| Crystal | Symmetry | lab value | Theory | Remark | Formation energy from the elements [eV per atom] |
|---|---|---|---|---|---|
| niobium subnitride | Pnnm | Nb2N (phase not stated): formation enthalpy -248.6 kJ/mol (298 K) | SevenNet-0 (machine-learned potential) | - | -0.9 |
| Ta-Au compound TaAu5 | C2/m | - | r2SCAN | - | 0.0 |
| Sc2MoAl5 | I4mm | - | PET-OMat-S (machine-learned potential) | - | -0.3 |
| Ga-Sn compound GaSn2 | C2/m | - | HSE06 | doubtful: it includes the strain energy of another functional's geometry | 0.2 |
| niobium silver carbide (Nb2AgC) | R-3m | - | PBEsol | - | -0.3 |
| LaSiAl3 | I4mm | - | PBEsol | - | -0.4 |
| Sr-Ca-Cu compound SrCa2Cu | P4mm | - | HSE06 | doubtful: it includes the strain energy of another functional's geometry | 0.0 |
| ordered Sc2Al0.5Ga0.5N | P-6m2 | - | PBEsol | - | -1.3 |
| Sr2RhAuN | P4/mmm | - | PBEsol | - | -0.7 |
| TaSn3S5Se3 | Pm | - | BEEF-vdW | doubtful: it relaxed to a cell whose proportions differ from the given one's by over 8% | -0.5 |
| γ-TaNO | - | - | HSE06 | - | -2.0 |
| strontium cadmium germanide (SrCd2Ge2) | I4/mmm | - | PBEsol | - | -0.3 |
| LaCoSi3 | I4mm | - | HSE06 | doubtful: it includes the strain energy of another functional's geometry | -0.6 |
| PbVAsO6 | P312 | - | r2SCAN | - | -1.8 |
| potassium palladium hydride (K2PdH2) | I4/mmm | - | HSE06 | - | -0.3 |
| V5NbC2N4 | Amm2 | - | HSE06 | doubtful: it includes the strain energy of another functional's geometry | -0.8 |
| TaCu2 | P63/mmc | - | PET-OMat-S (machine-learned potential) | - | 0.2 |
| LaPtBiO6 | P312 | - | vdW-DF-cx | - | -1.6 |
| Cu2CdSiSeTe3 | Cm | - | BEEF-vdW | - | -0.2 |
| diyttrium triselenide | R-3c | - | MS2 | doubtful: it includes the strain energy of another functional's geometry | -2.0 |
| Li4CuNCl2 | Immm | - | PBEsol | - | -1.1 |
| ordered Mg0.25Cd0.25Hg0.5S | Cm | - | LDA | - | -0.7 |
| K2NaH2F | Cm | - | r2SCAN+D3(BJ) | doubtful: it includes the strain energy of another functional's geometry | -1.2 |
| Nb-Rh-Pt compound Nb3Rh2Pt | P4/mmm | - | HSE06 | - | -0.6 |
| NaAgSe | Cmme | - | TM | doubtful: it relaxed to a cell whose proportions differ from the given one's by over 8% | -0.5 |
| Cu2NiCo | P4/mmm | - | PBEsol | - | 0.2 |
| Hf-Ta-Cu compound HfTaCu | P4/nmm | - | LDA | doubtful: it includes the strain energy of another functional's geometry | 0.1 |
| Zr-Rh-Au compound ZrRh2Au | P4/mmm | - | SCAN | doubtful: it includes the strain energy of another functional's geometry | -0.8 |
| Sr6Bi3I2Br | C2/m | - | HSE06 | - | -1.5 |
| Sn5Ge4Si3 | P3m1 | - | r2SCAN+SOC | - | 0.1 |
| ordered Ba2AsCl0.5Br0.5 | P2/m | - | PBEsol | - | -1.7 |
| WRh2Cu | I4/mmm | - | MACE-MPA-0 (machine-learned potential) | - | -0.1 |